First-principles data

Ti7P4 in C2/m by r2SCAN => E_f -1.23 eV atom⁻¹
Cs2CoSiO4 in Cmc21 by r2SCAN+U => lowest energy change on exchanging the positions of two dissimilar atoms 1.38 eV
La8Ir24ZnGa15 in Cmm2 by r2SCAN => magnetic moment 0.00 μB/atom
dhcp La in P63/mmc by r2SCAN => magnetic moment 0.00 μB/atom
(302) Ti5Si4 surface in P41212 by PBEsol => electron work function 4.38 eV
Ho3PbN in Pm-3m by r2SCAN => E_f -1.13 eV atom⁻¹
Sr2GaSbO6 in I4/m by r2SCAN, of the electrons alone, at long wavelengths => refractive index n 1.996, birefringence Δn 0.007
In15GaSb16 in Cm, (021) surface by r2SCAN+rVV10 => surface energy per unit area 0.51 J/m2
CePd2Al in Pnma by r2SCAN => maximum on-site magnetic moment 0.93 μ_B, net magnetization 0.00 T, modulus of the electron spin polarization P(E_F) 0.00 %, energy by which FM order is favored over the best competing order -23 meV per magnetic atom
Na3ScBr6 in P-31c, H_{i} by the study of a defect (r2SCAN+rVV10, against HSE06's band edges) => defect formation enthalpy at mid-gap E_F under the growth conditions most favourable to the defect 2.05 eV
(02-21) Ir2GaGe2 surface in P-3m1 by r2SCAN => surface energy per unit area 1.00 J/m2
(110) Ba3Sn5 surface in Cmcm by r2SCAN => surface energy per unit area 0.48 J/m2
Y5Ir2O12 in C2/m, (11-2) surface by r2SCAN => surface energy per unit area 1.05 J/m2
Lu8Y7GaO16(O2)8 in Cm by r2SCAN => bulk modulus K 159 GPa
V2B3 in Cmcm by r2SCAN => bulk modulus K 294 GPa
Hf14ZrReO32 in P1 by r2SCAN => maximum on-site magnetic moment 1.40 μ_B, net magnetization 0.06 T